21R-SiC, gallium incorporated on the silicon sublattice (site 2 of 7), 14.3% Ga doping; PBEsol; lattice parameter a: 3.090 Å; lattice parameter c: 53.90 Å; mean distance between the dopant and its 4 nearest neighbours: 1.999 Å; relative variation of the volume per atom: 2.523 %
Al4P2AsSb in R3m; r2SCAN+D3(BJ); me*: 0.34 m0
TiPN3 in Amm2, vanadium incorporated on the titanium sublattice, on 1 of 6 sublattice sites; mBJ; total magnetization of the cell: 1 μ_B; maximum site-projected spin moment: 0.809 μ_B
(11-20)-oriented SnGe4SeTe4 surface in R3m, film thickness 4.2 Å; TPSS (remark: doubtful: it includes the strain energy of another functional's geometry); surface energy per unit area: 0.17 J m-2
VNiSi in F-43m; WC (remark: doubtful); DOS near EF (about ±0.4 eV): 0.965 states/eV per atom; spin polarisation of the electronic states near the Fermi level: 76.12 %
(100)-oriented Pb5Se3Te2 surface in C2/m, film thickness 12.7 Å; PBEsol; surface energy per unit area: 0.39 J m-2
(001)-oriented rock salt LuS surface in Fm-3m, film thickness 8.0 Å; PBEsol; mean NN distance: 2.572 Å; film thickness measured between the outermost atomic centers: 5.691 Å; minimum interatomic distance: 2.472 Å
InSc3O6 in R3; MACE-MPA-0 (machine-learned potential); formation enthalpy: -3.18 eV per atom
rock salt YN in Fm-3m, neutral lithium interstitial, periodic cell with 32 atoms; LDA (remark: doubtful); total magnetization of the cell: 0.000 μ_B; maximum site-projected spin moment: 0.000 μ_B
Ti2VCN2 in P3m1; r2SCAN; DOS near EF (about ±0.4 eV): 0.433 states/eV per atom
(110)-oriented B3 AlAs surface, film thickness 4.0 Å; revPBE+D3(BJ); E_vac − E_VBM: 5.49 eV; vs experimental value: AlAs (F-43m): ionisation energy 6 eV
NaH in Fm-3m; PBEsol; lattice parameter a: 4.792 Å; density ρ: 1.449 g cm⁻³; mean NN distance: 2.396 Å; minimum interatomic distance: 2.396 Å; vs experimental value: a = 4.879 Å (fcc), density 1.4 g/cm³ (rock-salt)
TaWMo2 in P2/m; PBE; DOS near EF (about ±0.4 eV): 0.472 states/eV per atom; Hill-averaged shear modulus GH: 114.4 GPa; E_VRH: 298.8 GPa; νH: 0.306
CdMgBr2I2 in Pmm2, tellurium incorporated on the bromine sublattice (next to 2 Cd), 12.5% Te doping; PBE+D3; total magnetization of the cell: 1 μ_B; maximum site-projected spin moment: 0.789 μ_B
WMoN2 in P3m1, neutral missing molybdenum atom, 36-atom host supercell, chemical potentials taken from the elemental phases; rev-vdW-DF2 (remark: doubtful: it includes the strain energy of another functional's geometry); defect formation energy: 1.97 eV
(010)-oriented PdNiSi2 surface in Pmn2_1, film thickness 10.7 Å; r2SCAN; surface energy per unit area: 1.77 J m-2
LaTaN2O in Fmmm; PBE0@PBE; calculated energy band gap: 2.49 eV; vs experimental value: LaTaN2O (perovskite): optical gap 2.0 eV (powder, 298 K, diffuse reflectance onset)
MnZn5Se6 in Pmm2, Bi substituting for Se (site 4 of 4), 1 in 12; HSE06; total magnetization of the cell: 9 μ_B; maximum site-projected spin moment: 4.348 μ_B
AlInSbBi in Pmm2; optB88-vdW (remark: doubtful: the cell and its end members may not have kept one structure); ΔE_mix vs. P4mm In2SbBi and P4mm Al2SbBi: 48.66 meV per atom
(100)-oriented t-HfO2 surface, film thickness 7.1 Å; PBE (remark: doubtful: it includes the strain energy of another functional's geometry); surface energy per unit area: 1.23 J m-2
CuO in P4_2/mmc, neutral missing oxygen atom, O-rich case, periodic cell with 32 atoms; MACE-MPA-0 (machine-learned potential); defect formation energy: 2.10 eV
(110)-oriented Heusler Co2MnGa surface in Fm-3m, film thickness 8.1 Å; PBE; mean NN distance: 2.436 Å; film thickness measured between the outermost atomic centers: 6.355 Å; minimum interatomic distance: 2.393 Å
Ag4SSe in Amm2, antimony incorporated on the sulfur sublattice, on 1 of 4 sublattice sites; PBE (remark: doubtful); total magnetization of the cell: 0.027 μ_B; maximum site-projected spin moment: 0.003 μ_B
GaAlNP in Pmm2, Zn substituting for Ga, 1 in 8; PBE; substitution energy E_sub: 0.56 eV